{"compound": "orthorhombic carbon disulfide", "space_group": "Cmce", "system": "at 3 GPa", "method": "rVV10", "hole mass (harmonic mean over directions) [m_e]": 0.755}
{"compound": "monoclinic AlInPSb", "space_group": "Pm", "method": "r2SCAN+rVV10", "hole mass (harmonic mean over directions) [m_e]": 0.190}